First-principles data

Crystal, Symmetry, Case, Theory, Remark, Surface energy [J/m²]
hexagonal terbium metal(20-21) slab, P63/mmc, -, r2SCAN+rVV10, -, 1.25
trigonal Na2CdS2(10-11) slab, P3m1, -, r2SCAN+rVV10, may be polar, 0.43
monoclinic Y6CN2(100) slab, C2/m, -, r2SCAN, -, 1.01
orthorhombic Ba3Ag3Cd8(011) slab, Immm, -, r2SCAN, -, 0.60
orthorhombic K3AuTe(010) slab, Pnma, -, r2SCAN, -, 0.21
orthorhombic Cu2CdSnTe2Se2(011) slab, Fmm2, -, r2SCAN, -, 0.35
monoclinic sodium dihydrogen phosphide(001) slab, C2/c, -, r2SCAN+rVV10, -, 0.24
hexagonal Co2Si3(10-12) slab, P63/mmc, no spin, r2SCAN, -, 1.82
orthorhombic LaHg2Te(111) slab, Cmcm, -, r2SCAN+rVV10, -, 0.68
orthorhombic TaW3(001) slab, Immm, -, r2SCAN, -, 3.37
monoclinic NaCa2OsO6(10-1) slab, P21, -, r2SCAN, -, 0.91
Sr3Ga8, Immm, (112) surface, r2SCAN, -, 0.88